{"compound": "tetragonal Ta2VW3", "space_group": "P4/mmm", "system": "neutral O_{i}, 24 atoms per supercell", "method": "HSE06", "density of states N(E) averaged over approximately EF ± 0.4 eV [states/eV per atom]": 0.485}
{"compound": "V5IrGa2", "space_group": "I4/mmm", "method": "mBEEF", "density of states N(E) averaged over approximately EF ± 0.4 eV [states/eV per atom]": 1.062}
{"compound": "Co2Pd7Ni5", "space_group": "P3m1", "system": "Au substituting for Ni (site 5 of 5), 6.67% Au", "method": "r²SCAN", "density of states N(E) averaged over approximately EF ± 0.4 eV [states/eV per atom]": 1.034, "spin polarization near the Fermi level [%]": -63.91, "M_tot per cell [μB]": 30.25, "maximum site-projected spin moment [μB]": 2.212}
{"compound": "Cr2GaSe4", "space_group": "Fd-3m", "method": "r²SCAN", "density of states N(E) averaged over approximately EF ± 0.4 eV [states/eV per atom]": 0.325, "spin polarization near the Fermi level [%]": 48.09, "maximum site-projected spin moment [μB]": 3.320}